First-principles data

Within DFT (r2SCAN), Y2Sc2CBi2 (I4/mmm) is found to have an average interband dielectric loss factor ε″ over the 800–2500 nm band of 18. tetragonal Ca₂Cu₄SnSb₃ (P4̄m2, No. 115) was studied in DFT (r2SCAN), where its electronic density of states N(EF) with SO coupling equals 0.28 per eV per atom.